Calculated properties

Compound; Symmetry; Functional; E_mix (ref. LiNbO3 and LiTaO3, both R3c) [meV per atom]
Li2TaNbO6; R3; MACE-MPA-0 (machine-learned potential); -5.429